First-principles data

Q: What does r²SCAN+D4 give for HfNbBi2 in P4/nmm?
A: The shear modulus μ is 20 GPa and the Young's modulus E is 52 GPa.

Task: estimate the DFT-r2SCAN result for Mg2OsAg in Fm-3m, no. 225.
Answer: volume 16 Å³ per atom

Q: What does DFT-PBEsol give for AgBiTeSe in R3m?
A: The ΔH_f is -0.2 eV/atom.

Task: estimate the r²SCAN+rVV10 result for Si8BC8P in P3m1.
Answer: decomposition energy ΔE_d (compound minus competing phases) 35 meV per atom